Simulation summary

Formula & Case & Functional & Remark & Result \\
\hline
HCp adsorbed on the ruthenium (10$\bar{1}$1) surface & - & rev-vdW-DF2 & some starts fell apart, so it may be short-lived & ZPE change on adsorption -0.06 eV; net adsorbate charge (Bader partitioning of the electron density) -0.51 e; ΔWF on adsorption, 0.93 nm² per adsorbate -1.01 eV; highest harmonic wavenumber of the adsorbate 3050 1/cm \\
Si(001)-(2×1)-H surface with the in-plane lattice strained +1.5% from its unstrained value & reaction GeH4(g) + H* → GeH3* + H2(g) (exchange with a surface group; the molecule's Ge atom gives one of its own H atoms to the leaving group, and takes the surface's) at a surface Si atom, slab model with a 2.44 nm² lateral cell & transition-state theory on r²SCAN+rVV10 & not checked against measurements; a lower path may exist & log10 of the reaction rate per free site in s⁻¹ from the gas at 1 Torr and 400 °C -9.5; log10 of the reaction rate per free site in s⁻¹ from the gas at 1 Torr and 600 °C -6.1; log10 of the reaction rate per free site in s⁻¹ from the gas at 1 Torr and 800 °C -3.9; log10 of the reaction rate per free site in s⁻¹ from the gas at 1 Torr and 1000 °C -2.4 \\
amorphous gallium-zinc oxide (2:1 Ga:Zn) & O atom (bonded to 2 Ga and 1 Zn; 3.10 Å from the defect) at an O vacancy holding two H (charge +2; as one H on metal and a hydroxyl; the missing O was bonded to 3 Ga; nearest metals Ga at 1.6 Å, Ga at 2.0 Å, Ga at 2.7 Å, Ga at 3.4 Å and Ga at 3.4 Å) & LAK on r²SCAN geometries & such values missed their lab check; a learned potential made the glass; includes a lasting rearrangement of the glass & C_Q (e²qQ/h) of ¹⁷O 5.25 MHz \\
amorphous WO$_3$, OH coverage 4.1 nm⁻² (native WOx model) & reaction O-H* + HfCl4 → O-HfCl3* + HCl, 1.46 nm² of surface per supercell & rev-vdW-DF2//r²SCAN+rVV10 & not checked against measurements; one patch of a glass that a learned potential made & E(adsorbed products) − E(separated reactants) -0.81 eV; reaction energy to the fully separated products, referenced to the separated reactants -0.61 eV; byproduct desorption energy, E$_{des}$ 0.20 eV \\
gas-phase dissociative electron attachment e⁻ + ZnCl2(NCMe) → ZnCl(NCMe) + Cl⁻ & NCMe: acetonitrile & PBE0-D3(BJ)//ωB97X-D3(BJ) & not checked against measurements & thermodynamic threshold (T = 0 K) 1.00 eV \\
uncovered (110) face of molybdenum & surface Mo atom (bonded to H and 10 Mo, and to As of the adsorbate; level with the adsorbate-free surface's top heavy atom) beside reacted AsH3 (split into As (on Mo) and 3 × H (on Mo)), coverage = 0.89/nm2 & PBEsol ΔSCF on r²SCAN+rVV10 geometries & its lab check passed, but had no case like this; other products may be lower & binding energy E$_b$ of the molybdenum 3d5/2 level with respect to the Fermi energy after calibration to one experimental line 227.80 eV; XPS chemical shift of Mo 3d5/2 from the substrate component -0.10 eV \\
a-InGaZnO$_4$ (cooling rate 3 K/ps) & In atom (bonded to 5 O; to 6 O without the defect; 2.52 Å from the defect) at interstitial H (charge -1; as a hydroxyl; nearest metals Ga at 2.4 Å, In at 2.5 Å, In at 2.8 Å, In at 3.2 Å and Zn at 3.3 Å) & r2SCAN & such values missed their lab check, which had only other elements; a learned potential made the glass; it may ionize in a larger cell; metals trap two of the electrons, and in HSE06 such forms are almost never as stable as charge +1; includes a lasting rearrangement of the glass & quadrupole coupling constant C_Q of ¹¹⁵In -206 MHz; EFG asymmetry parameter η 0.77 \\
a-Ta$_2$O$_5$ (4.7 OH/nm²) & reaction [C5H7O2]* + Hf(NMe2)4 → NMe2* + [C5H7O2]Hf(NMe2)3* (Hf(NMe2)4 = tetrakis(dimethylamido)hafnium) at a full inhibitor layer of acetylacetone (enol) (bound by Hacac + OH* → C5H7O2* + H2O; 3.1 per nm²), less one molecule per cell,, 1.27 nm² of surface per supercell & rev-vdW-DF2//r²SCAN+rVV10 & not checked against measurements; one patch of a glass that a learned potential made; other bonds change too; the slab has a lower form & E(adsorbed products) − E(separated reactants) -1.71 eV \\
2,2,6,6-tetramethyl-3,5-heptanedione (enol) adsorbed on amorphous Si3N4 with 4.3 NH2 and 4.3 NH per nm² & coverage 0.43 per nm², reacted: 1 of its O on 1 Si, 1 of its C on 1 N, inserted into a surface bond, and in the surface 1 Si-N bond opened & rev-vdW-DF2//r²SCAN+rVV10 & not checked against measurements; one small patch, and a learned potential made the glass; the surface is metastable, as it has a lower form; other products may be lower & energy change on reactive adsorption of the gas-phase molecule (negative if exothermic) -0.70 eV \\
zircon (ZrSiO$_4$) & zinc-on-zirconium substitution & HSE06 & the host's gap may be too narrow & ε(0/2−) − E$_v$ 1.20 eV; E$_c$ − ε(0/2−) 5.25 eV \\
clean Si0.5Ge0.5(001)-2×1 & band of the umbrella of GeH3 bonded to Si (one mode per cell) at the reacting site after the step GeH4(g) → GeH3* + H* (at the two atoms of one dimer (bare Si and bare Si)), computational cell 2.5 nm² in area & PBEsol & the product may have lower forms & harmonic vibrational wavenumber ν̃ 737 1/cm \\
CF$_2$ adsorbed on the clean RuAl(110) surface & adsorbed as the whole molecule, 1.00 per square nanometre & r²SCAN+rVV10 & at best metastable, as a reacted form is lower in r2SCAN+rVV10 & closest bonding distance of adsorbate C to surface Ru 2.03 Å; largest change in carbon-fluorine bond length on adsorption 0.085 Å \\